compound  space group  case  functional  result
chalcopyrite ZnSiSb2  -  -  rev-vdW-DF2  directionally averaged hole effective mass (harmonic mean) 0.056 m₀; arithmetic mean of the Voigt and Reuss shear moduli 29.15 GPa; Young's modulus (Voigt–Reuss–Hill average) 73.08 GPa; elastic stiffness c11 76.83 GPa; elastic stiffness c12 35.78 GPa; elastic stiffness c13 35.99 GPa
orthorhombic Al3GaN3P  Amm2, orthorhombic  -0.5% uniaxial strain parallel to [010]  mBEEF  strain energy per atom 0.261 meV atom⁻¹; σ (uniaxial, tension positive) -1.214 GPa